Computed values

Task: estimate the TPSS result for Sb4SSe5 (C2/m) ((001) in-plane biaxial strain of -3.6%, no out-of-plane cell relaxation).
Answer: density of states within about 0.2 eV of the Fermi energy 0.145 states/eV per atom

Task: estimate the HSE06 result for InAlPSb (Pmmm) (in the InGaPSb lattice).
Answer: density of states within about 0.2 eV of the Fermi energy 0.399 states/eV per atom

Task: estimate the GGA-PBEsol result for TiWRu3Co3 (P-4m2) (biaxially strained by +2% in the (100) plane).
Answer: density of states within about 0.2 eV of the Fermi energy 1.120 states/eV per atom, strain-induced change in total energy 9.366 meV atom⁻¹ and average of the two in-plane principal stresses (tension taken as positive) 5.903 GPa

Task: estimate the r²SCAN result for As2Te3 (R-3c).
Answer: density of states within about 0.2 eV of the Fermi energy 0.102 states/eV per atom

Task: estimate the GGA-PBEsol result for Mo4RuPt2Ni (Amm2).
Answer: density of states within about 0.2 eV of the Fermi energy 0.980 states/eV per atom

Q: What does HSE06 give for SnFe3 (Pm-3m)?
A: The density of states within about 0.2 eV of the Fermi energy is 0.273 states/eV per atom, the spin polarization P close to the Fermi level is -19.13 % and the largest on-site spin moment is 3.008 μ_B.
Experiment gives SnFe3 (D0_19, P63/mmc) an ordered moment of 2.27 μB (for Fe, 77 K).

Task: estimate the r²SCAN result for PdPt5 (C2/m) (-0.75% axial strain in the [010] direction).
Answer: density of states within about 0.2 eV of the Fermi energy 1.715 states/eV per atom, strain-induced change in total energy 0.489 meV atom⁻¹ and uniaxial stress σ (positive in tension) -1.585 GPa

Q: What does GAM give for Hf2V3Cu (R-3m)?
A: The density of states within about 0.2 eV of the Fermi energy is 1.171 states/eV per atom.

Task: estimate the SG4 result for Cu2Ga2Sn (P-3m1) (on the lattice of Rh2Ga2Sn).
Answer: density of states within about 0.2 eV of the Fermi energy 0.343 states/eV per atom

Q: What does GFN1-xTB (tight binding) give for SnSi4CGe4 (I-4m2) ([110]–[001] shear strain: +2.25%)?
A: The density of states within about 0.2 eV of the Fermi energy is 0.049 states/eV per atom, the strain-induced change in total energy is 1.298 meV atom⁻¹ and the τ is 0.862 GPa.

Q: What does HSEsol give for Ag2Zn3Tl3 (R32)?
A: The density of states within about 0.2 eV of the Fermi energy is 0.196 states/eV per atom.

Q: What does OFR2 give for RuPdNi2B2 (Fmm2) (biaxially strained by -1.6% in the (010) plane) (remark: doubtful: the average over energy may be far from the value at the Fermi level itself, and can even change the other way)?
A: The density of states within about 0.2 eV of the Fermi energy is 0.460 states/eV per atom.

Task: estimate the r²SCAN result for Ni7Ge (P-6m2).
Answer: density of states within about 0.2 eV of the Fermi energy 1.238 states/eV per atom, spin polarization P close to the Fermi level -70.24 % and largest on-site spin moment 0.791 μ_B

Task: estimate the GGA-PBEsol result for CuTiNS (R-3m) (at 16 GPa).
Answer: density of states within about 0.2 eV of the Fermi energy 0.102 states/eV per atom

Task: estimate the HSE06+D3(BJ) result for Nb5O2 (I4/mmm).
Answer: density of states within about 0.2 eV of the Fermi energy 0.466 states/eV per atom, Hill-averaged shear modulus GH 78.99 GPa, Young's modulus (Voigt–Reuss–Hill average) 214.1 GPa, c11 367.0 GPa, c12 235.0 GPa and c13 139.5 GPa

Q: What does HSE06 give for MnCoTiSi2 (I-4m2)?
A: The density of states within about 0.2 eV of the Fermi energy is 0.220 states/eV per atom, the spin polarization P close to the Fermi level is 38.89 % and the largest on-site spin moment is 3.336 μ_B.

Task: estimate the GGA-PBEsol result for AgZnIn2 (R-3m) ((0001) in-plane biaxial strain of +2.4%, no out-of-plane cell relaxation).
Answer: density of states within about 0.2 eV of the Fermi energy 0.338 states/eV per atom, strain-induced change in total energy 8.808 meV atom⁻¹ and average of the two in-plane principal stresses (tension taken as positive) 2.654 GPa

Q: What does BEEF-vdW give for BaCuAg2In (I4mm) (-1.5% axial strain in the [001] direction)?
A: The density of states within about 0.2 eV of the Fermi energy is 0.451 states/eV per atom.

Task: estimate the GGA-PBEsol result for LaHg2Zn (Fm-3m) (remark: doubtful).
Answer: density of states within about 0.2 eV of the Fermi energy 0.375 states/eV per atom and average vF 9.555 10⁵ m/s

Task: estimate the HSEsol result for Ta2Ru4CoNi (P4/mmm) (-3% axial strain in the [001] direction).
Answer: density of states within about 0.2 eV of the Fermi energy 0.630 states/eV per atom

Q: What does MS0 give for La2PtP2 (P63/mmc) (on the lattice of La2PtAs2)?
A: The density of states within about 0.2 eV of the Fermi energy is 0.131 states/eV per atom.

Task: estimate the rVV10 result for Cu2InSn (Pmc21) (remark: doubtful).
Answer: density of states within about 0.2 eV of the Fermi energy 0.351 states/eV per atom

Q: What does LDA give for Ta4Ag (I4/m)?
A: The density of states within about 0.2 eV of the Fermi energy is 0.853 states/eV per atom.

Task: estimate the PBEsol+D3(BJ) result for AgSnBi2Te4 (P2/m) (at 2 GPa) (remark: doubtful).
Answer: density of states within about 0.2 eV of the Fermi energy 0.565 states/eV per atom